{"formula": "h-BN", "case": "Mg_B, at the measured lattice, charge +1, spin 1, about C3v symmetry, nucleus: B with 3 N at 1.44 to 1.45 Å, 3.43 Å from the atom with the most spin, mean of 3 alike", "xc": "HSE06", "e²qQ/h for ¹¹B [MHz]": 3.72, "quadrupole asymmetry parameter": 0.01, "spin-up minus spin-down electron count in the atom's Voronoi cell [electrons]": 0.000}